DFT results

## amorphous phase of In-Ga-Zn-O with 2:1:3 cation stoichiometry, O atom (neighbours Zn at 1.91 Å (which has 4 O), Zn at 1.91 Å (4 O), In at 2.02 Å (5 O)), defect-free, quenched sample 5
r2SCAN results
remark: not checked against measurements; a learned potential made the glass
O 1s XPS binding energy shift (initial-state approximation) referenced to the mean of all O sites in the defect-free film: -0.57 eV

## Ru(0001) with 1 ML of H in fcc sites, N atom (in C10H31N5Ta, which has no bond to the surface; bonded to 2 C and Ta; N-C 1.44 to 1.45 Å, N-Ta 2.02 Å) of reacted Ta(NMe2)5 (turned into C10H31N5Ta (with H from the slab, with no bond to the surface)), coverage 0.99 per nm²
r2SCAN ΔSCF on r2SCAN+rVV10 geometries results
remark: not checked against measurements; other products may be lower; the hole is probably overscreened in this small cell; a charge-transfer final state, so the main line may lie higher
core-level N 1s binding-energy shift (relative to N bonded to 2 C and Ta in gaseous Ta(NMe2)5, a mean over 5 such atoms, after adding the adsorbate-free surface's work function): 1.62 eV
final-state (screening) part of the N 1s shift (relative to N bonded to 2 C and Ta in gaseous Ta(NMe2)5, a mean over 5 such atoms, after adding the adsorbate-free surface's work function): -1.18 eV

## amorphous Al2O3 bearing 7.2 OH groups per square nanometer, N atom (in C12H33HfN4; bonded to 2 C and Hf; one of 3 alike) of reacted Hf(NEtMe)4 (turned into C12H33HfN4 (with H from the slab, on O)), coverage 0.45 per nm²
PBEsol ΔSCF on r2SCAN+rVV10 geometries results
remark: not checked against measurements; one small patch, and a learned potential made the glass; the surface is metastable, as it has a lower form; other products may be lower
EB(N 1s) − EB(N 1s of N bonded to 2 C and one Hf in gaseous TEMAH): 0.07 eV

## AsB (space group F-43m, No. 216), under a constant hydrostatic pressure of 8 GPa, in shear on (111) along [11-2], other stresses relaxed, stress and strain counted from the hydrostatic state
r2SCAN results
shear-induced dilatation at 42% shear strain: -2.6 %
shear-induced dilatation at 45.5% shear strain: -3.0 %
shear-induced dilatation at 49% shear strain: -3.3 %
shear-induced dilatation at 52.5% shear strain: -3.6 %
shear-induced dilatation at 56% shear strain: -4.1 %

## alpha-quartz GeO2 (space group P3121), N on O's site, net spin 2 μB at charge +1 and 1 μB at charge 0
HSE06 results
remark: the same atoms are lower as another defect
configuration-coordinate difference ΔQ between the q = +1 and q = 0 equilibrium geometries: 4.13 amu^½ Å
largest single-atom relaxation between charge states +1 and 0: 0.40 angstrom

## hydroxylated anatase TiO2(001) with 4.7 terminal OH/nm², reaction O-Ti(OEt)3* + H2O → O-Ti(OH)(OEt)2* + EtOH (co-reactant's ligand exchange; following O-H* + Ti(OEt)4 → O-Ti(OEt)3* + EtOH; the grafted Ti is bonded to one O and one OH of the surface), 1.28 nm² cell
HSE06-D3(BJ)//r2SCAN+rVV10 results
remark: not checked against measurements
E_ads before reaction (negative = bound): -0.45 eV
E_rxn (separated products vs. separated reactants): 0.27 eV
reaction energy to the adsorbed product state, referenced to the separated reactants, before desorption: -0.57 eV
desorption energy of the gaseous product: 0.85 eV

## an O vacancy near the interface of Hf0.5Zr0.5O2/SiO2 on Si(001), 1.0 Å into the amorphous SiO2 from interface 4, the lower (001) face of Si against SiO2, at a site bonded to 2 Si
r2SCAN results
remark: one site in one model; one charge is only metastable; the same calculation in HSE06 missed its lab check
E(+1/0) − EV, with EV of Si: -1.36 eV

## amorphous In-Ga oxide (In:Ga = 2:1), O atom (bonded to 3 In and 1 Ga; 3.81 Å from the defect) at an O vacancy (charge +2; the missing O was bonded to 4 In; nearest metals In at 1.8 Å, In at 2.3 Å, In at 2.5 Å, In at 2.8 Å and Ga at 3.5 Å)
LAK on r2SCAN geometries results
remark: such values missed their lab check; a learned potential made the glass; includes a lasting rearrangement of the glass; the sign means little, as η is near 1
¹⁷O C_Q: 2.36 MHz

## HfZrO4 (space group Pc), Sr on Hf's site next to Ta on Hf's site, polar orthorhombic phase, Hf and Zr in alternate (001) planes, charge -2, spin 1/2, about C1 symmetry, nucleus: O with 2 Zr at 2.09 to 2.12 Å, 1 Ta at 2.14 Å and 1 Sr at 2.33 Å, 2.14 Å from the atom with the most spin
r2SCAN on HSE06 geometries results
quadrupolar coupling constant χ of oxygen-17: 2.28 MHz
atomic spin population (Voronoi partitioning): 0.037 electrons

## V_O defect in the interface region of a-ZrO2 on a-Al2O3, 5.4 Å into the amorphous ZrO2 from interface 1, total charge 0, reaction: the O vacancy + H2 → 2 H on its cations
RPBE results
remark: one path at one site in one model; the H2 is bound to the site; a doubtful saddle; no saddle lies above both ends; more than one step, with one saddle converged; not checked against measurements
back-reaction barrier, Eb,rev: 1.43 eV

## diamond cubic Si, Ni at an interstitial site complexed with substitutional In (Ni_i–In_Si), net spin 1 μB at charge 0 and 0 μB at charge -1, in a metastable form at charge -1
HISS results
remark: such values missed their lab check
emission linewidth at 0 K for electron capture by the 0 charge state: 0.12 eV
PL FWHM (0 K, hole capture, initial charge -1): 0.12 eV

## wurtzite AlN (space group P63mc), Mg on Al's site next to Ti on Al's site, charge -1, spin 1/2, about Cs symmetry, nucleus: Ti with 4 N at 1.90 to 2.09 Å, part of the defect and with the most spin
DD-PBE0 on HSE06 geometries results
atomic spin population (Voronoi partitioning): 0.871 electrons

## bare monoclinic HfO2(-111), W atom (bonded to 6 C) of intact adsorbed W(CO)6, coverage 0.76 per nm²
PBEsol ΔSCF on r2SCAN+rVV10 geometries results
remark: its lab check passed, but had no case like this; its calibration, in a metal, may not carry over; less sure for a transition metal in a compound
W 4f7/2 BE (vs. E_vac of the adsorbate-free surface, one-point calibration to experiment): 36.50 eV

## SiH2Cl2* dissociation into SiH2Cl* and Cl* on Si-terminated Mo3Si(110) with 7.4 preadsorbed Br atoms per nm², 1.35 nm² cell
harmonic transition-state theory on rev-vdW-DF2 results
remark: this method missed its lab check on clean surfaces' barriers
200 °C forward rate constant, log10(k/s⁻¹): -12.2
300 °C forward rate constant, log10(k/s⁻¹): -8.2
400 °C forward rate constant, log10(k/s⁻¹): -5.3
log10 of the backward rate constant in site⁻¹ s⁻¹ at 300 °C and unit coverages: 4.5
common logarithm of the reaction probability per surface collision from the gas phase at 300 °C, layer blocking not included: -21.8

## dimerized Ge(100)-(2×1), θ(H) = 1 ML, one H on every dimer atom, reaction Ge-H* + Hf(NEtMe)4 → Ge-NEtMe* + HfH(NEtMe)3 (ligand's swap with surface hydrogen), 1.28 nm² cell
RPBE//r2SCAN+rVV10 results
remark: not checked against measurements
E_ads before reaction (negative = bound): 0.65 eV
E_rxn (separated products vs. separated reactants): 1.04 eV
reaction energy to the adsorbed product state, referenced to the separated reactants, before desorption: 2.30 eV
desorption energy of the gaseous product: -1.27 eV

## monoclinic HfO2, space group P21/c, doped with yttrium (6.25% of cation sites) and containing 1.56% compensating oxygen vacancies, clamped to the polar phase's (111) plane at +2% biaxial strain, in its own lowest orientation, one quasi-random Hf30Y2O63 cell
r2SCAN+rVV10 results
remark: not checked against measurements
ΔE relative to the polar Pca2_1 film: -7.2 meV per formula unit

## near-interface Ga dangling bond backed by three N, Si3N4 on the polar faces of Al0.25Ga0.75N, 0.6 Å into the Al0.25Ga0.75N from interface 1, the metal face, (0001), of Al0.25Ga0.75N against Si3N4, total charge 0, reaction: Ga-H → bare Ga + H on a nearby anion
r2SCAN + transition-state theory with a kT/h prefactor results
remark: one path at one site in one model; a route with other bond changes is lower; the products have a lower arrangement; not checked against measurements
decadic logarithm of the ZPVE-corrected rate constant of the reverse reaction in s⁻¹ at 125 °C: 4.1
decadic logarithm of the ZPVE-corrected rate constant of the reverse reaction in s⁻¹ at 400 °C: 7.9

## BAs (F-43m) with Mg on 6.25% of the B sites (2.3×10²¹ cm⁻³), periodic array of neutral dopants, at the undoped r2SCAN lattice, no spin-orbit coupling
r2SCAN results
remark: not checked against measurements
distance of EF below the VB edge (undoped host, equal number of holes, jellium countercharge): 0.593 eV

## ferroelectric LiNbO3 (space group R3c), interstitial Fe
HSE06 results
remark: a lower state may be missing; a less sure level; less sure for a partly filled d or f shell; a charge may not be stable; the host's gap is unsure; the guest may have taken a host atom's site; this method missed its lab check
transition level (+5/+4) above Ev: 0.89 eV
transition level (+5/+4) below Ec: 4.24 eV
transition level (+4/+3) above Ev: 0.92 eV
transition level (+4/+3) below Ec: 4.21 eV

## quartz (O2Si) (space group P3221, No. 154), H at an interstitial site complexed with a Sn atom occupying a Si lattice site (H_i–Sn_Si), net spin 0 μB at charge +1 and 1 μB at charge 0
r2SCAN + one-dimensional multiphonon theory with HSE06 coupling results
remark: depends on where the coupling is taken; such values missed their lab check badly, and real capture can be far faster
σp (direct multiphonon, 300 K, q = 0): 2.5e-19 cm²

## bare (110)-oriented Mo, band of the N-H stretch of NH bonded to three Mo (one mode per cell) at the reacting site after the step NH2* → NH* + H* (earlier: NH2 is adsorbed alone), 1.1 nm² cell
r2SCAN+rVV10 results
remark: not checked against measurements; the product may have lower forms
IR band intensity per simulation cell (electric field along the surface normal): 20 km/mol

## monoclinic Ga2O3, P atom occupying an O lattice site (P_O), on the O site with 4 Ga neighbours at a mean 2.01 Å, net spin 0 μB at charge +5 and 1 μB at charge +4
HSE06 results
remark: it has rearranged away from the named sites; the same atoms are lower as another defect; one charge is never the lowest (negative U); an unsure charge correction; such energies were too low in their lab check
Franck-Condon photoionization energy for electron release from charge +4: 3.67 eV

## reaction Ni(dmap)2* → Ni(dmap)* + dmap* on Ni/Si-terminated NiSi(111), dmap: 1-dimethylamino-2-propoxide
optB88-vdW//rev-vdW-DF2 results
remark: the same calculation in rev-vdW-DF2 missed its lab check
Ea,app (from the gas-phase reactant): -4.63 eV

## amorphous phase of In-Ga-Zn-O with 3:1:2 cation stoichiometry, O atom (of those within 4 Å) whose 1s level changes most at an O vacancy holding one H (charge -1; with two electrons trapped on metals)
r2SCAN results
remark: such values missed their lab check; a learned potential made the glass; most sites may ionize in a larger cell; some sites aren't minima in HSE06; some sites include a lasting rearrangement of the glass; most sites are probably less stable than at charge +1
mean absolute ¹⁷O NQCC (C_Q) of 22 oxygen sites: 3.50 MHz
minimum magnitude of the ¹⁷O quadrupolar coupling constant C_Q over 22 sites: 1.42 MHz
maximum magnitude of the ¹⁷O quadrupolar coupling constant C_Q over 22 sites: 5.46 MHz
standard deviation (1σ) of the magnitude of the ¹⁷O quadrupolar coupling constant C_Q over 22 sites: 1.27 MHz
mean magnitude of the ¹⁷O quadrupolar coupling constant C_Q over the 4 sites coordinated by 2 In and 1 Ga: 4.41 MHz
mean ¹⁷O abs(C_Q), 3 sites bonded to 2 In, 1 Ga and 1 Zn: 2.02 MHz